Calculated properties

At the r2SCAN-D4//ωB97X-D3(BJ) level, the reactant complex of the gas-phase oxidative addition MoBr4 + CH3OH → MoH(CH3O)Br4 (triplet) (remark: not checked against measurements) shows a H − H(separated reactants) at 298 K of -63.6 kJ/mol.

According to rev-vdW-DF2, the reaction AlH2(dmap)* → AlH(dmap)* + H* on Al-terminated Ni2Al3(10-11) (dmap: 1-dimethylamino-2-propoxide) (remark: this method puts whole depositions too far uphill) has a surface reaction energy ΔE, each adsorbate in its own cell of 0.13 eV.

According to PBEsol on HSE06 geometries, Mg substituting for Ge (Mg_Ge) in quartz-type GeO2 (charge -1, spin 1/2, about C2 symmetry, nucleus: Ge with 4 O at 1.74 to 1.76 Å, 1.74 Å from the atom with the most spin, mean of 2 alike) (remark: the isotropic part lacks core polarization) has a ⁷³Ge isotropic HF parameter a of 13.3 MHz and a ⁷³Ge dipolar hyperfine constant T (A∥ = a_iso + 2T) of -0.22 MHz.

According to binary-encounter-Bethe (BEB) theory on Hartree-Fock orbitals with an ωB97M-V threshold, gaseous V(vinyl)Cl3 (name: trichloro(vinyl)vanadium) (remark: not checked against measurements; its ionization threshold is unsure) has a total ionisation cross section σ_ion for 10 eV electrons of 0.0646 Å² and a total ionisation cross section σ_ion for 12 eV electrons of 0.218 Å².

At the dielectric-dependent range-separated hybrid r2SCAN level, Si substituting for Se in free-standing monolayer 1T-HfSe2 shows a highest stable charge state of 2 e and a lowest accessible stable charge state q of -2 e.

According to RPBE on rescaled r2SCAN geometries, a freestanding 2.84-nm-thick (111)-oriented thin film of Al2Sc (No. 227) (25-atomic-layer slab, Al-terminated on both sides, unrelaxed spacing of 1.64 Å to the subsurface Sc layer) (remark: this method missed its lab check on elements' work functions) has a Φ of 4.23 eV.

At the ωB97X-D3(BJ) level, the transition state of the gas-phase protolysis ZrClI3 + HI → ZrI4 + HCl (singlet path) shows a breaking Zr–Cl bond length of 2.53 Å, a Mayer bond order of the breaking Zr–Cl bond of 0.68, a breaking H–I bond length of 1.83 Å, a Mayer bond order of the breaking H–I bond of 0.53, a forming Zr–I bond length of 2.94 Å and a Zr–I Mayer bond order (forming bond) of 0.62.

At the HSE06 ΔSCF on r2SCAN+rVV10 geometries level, an N atom (in C8H24N4Ta; bonded to 2 C and Ta; N-C 1.45 Å, N-Ta 2.05 Å) of the adsorbed product of the step Ta(NMe2)5 → Ta(NMe2)4* + NMe2* on bare a-InGaZnO4 surface (surface coverage 0.86 nm⁻²) (remark: not checked against measurements; one small patch, and a learned potential made the glass; the product may have lower forms) shows a N 1s core-level shift referenced to N with 2 C neighbours and one Ta neighbour in Ta(NMe2)5 vapour, averaged over 5 such atoms of 0.74 eV.

According to r2SCAN ΔSCF, a Hf–vacancy defect pair (Hf_Al–V_Al) in AlN (charge -2, atom: N with 3 Al at 1.78 to 1.80 Å, 2.1 Å from the defect) (remark: such values missed their lab check) has a N 1s BE shift vs. pristine crystal of -2.66 eV, a N 1s initial-state CLS vs. defect-free bulk of -2.57 eV and a screening contribution to the N 1s binding-energy shift with respect to the pristine crystal of -0.09 eV.

At the r2SCAN with a full core hole level, an O atom (neighbours Zn at 1.83 Å (which has 4 O), Zn at 1.89 Å (4 O), Zn at 1.95 Å (4 O), Zn at 2.13 Å (5 O)) in In-Zn-O in the amorphous phase (In:Zn at. ratio 1:2) (pristine structure from quench run 6, 1 eV line broadening, absolute energy scale set by the measured peak of ZnO) (remark: not checked against measurements; a learned potential made the glass) shows an O K-edge absorption cross section at the 1st of 4 peaks of 1.10 Mb, an oxygen K-edge photoabsorption cross section at peak 2 of 4 of 0.94 Mb, an O K-edge XANES intensity at the top of peak 3 of 4 (as a cross section) of 0.46 Mb and a cross section at the 4th of 4 maxima in the O K-edge XANES of 0.48 Mb.

At the HISS level, missing O atom near the interface of amorphous ZrO2 with amorphous Al2O3 (0.0 Å from interface 1 in a-Al2O3, coordinated by 2 Al and 1 Zr) (remark: one site in one model; the glass itself may hold the carrier; not converged with the cell's size; an unsure charge correction; the same calculation in HSE06 missed its lab check) shows a thermodynamic transition level ε(+1/0) relative to the valence band maximum of amorphous ZrO2 of 5.63 eV.

According to HISS, C on Si's site next to Mg on Si's site in 4H-SiC (P63mc) (on the quasi-cubic site of Si and the quasi-cubic site of Si, net spin 1 μB at charge -1 and 0 μB at charge -2) (remark: such barriers missed their lab check, and real ones can be far lower) has a classical electron-capture energy barrier from the crossing of the configuration-coordinate curves, initial charge -1 of 0.77 eV, an activation barrier for capture of an electron at charge -1, Marcus model of 0.85 eV and a Marcus barrier height for hole trapping at the defect with charge -2 of 0.90 eV.

According to optB86b-vdW on r2SCAN geometries, indium impurity atoms dissolved in WC (No. 187) (chemical potentials bounded by the elemental phases or spontaneous vacancy formation, competing compounds not considered) (remark: the same calculation in r2SCAN missed its lab check; this route is in doubt) has an equilibrium E_a for C-vacancy-assisted diffusion from the ground-state site, W-rich of 9.07 eV and an activation energy for C-vacancy-mediated diffusion at equilibrium under C-rich conditions, referenced to the most stable site of 10.54 eV.

According to LC-ωPBE-D3(BJ)/SMD//B3LYP-D4, the Ge-H bond cleavage of cluster GeH2(SiH3)-H (SiGe model) by H2O(aq) helped by H3PO4 (3 additional explicit water molecules, 1 M etchant, direct pathway without adduct formation) (remark: this method missed its lab check; the change with temperature is unreliable; ωB97M-V's barriers for Ge and SiGe are far above those from measured etch rates) has a per-bond log10 TST rate (rate in s⁻¹) for 1 M etchant at T = 80 °C of -12.0 and a per-bond log10 TST rate (rate in s⁻¹) for 1 M etchant at T = 160 °C of -9.1.

According to r2SCAN+rVV10, the etch step (*Ge)2(*GeI)GeI + I2(g) → (*Ge)(*GeI)GeI2 + *GeI (I2 breaking the Ge-Ge back bond) on Ge(100)-(2×1):I with one I per dimer atom (A_cell = 1.28 nm²) (remark: its k-points omit Γ, so the gap may be too wide) has an E_HOMO − E_vac of the slab before reaction of -5.54 eV and a slab conduction band minimum (CBM) including surface states, relative to vacuum, before reaction of -4.41 eV.

At the r2SCAN on r2SCAN+rVV10 geometries level, a surface Ta atom (bonded to H and 10 Ta; level with the adsorbate-free surface's top heavy atom; one of 2 alike) beside reacted HBr (split into Br (on Ta) and H (on Ta)) on pristine tantalum (110) substrate (surface coverage 0.81 nm⁻²) (remark: other products may be lower) shows an atoms-in-molecules (AIM) charge on Ta in the ground state of 0.09 e, a final-state Bader charge of Ta, including the core-hole charge of -0.61 e and a spread of initial-state Ta 4f7/2 binding-energy shifts over like sites (maximum minus minimum) of 0.13 eV.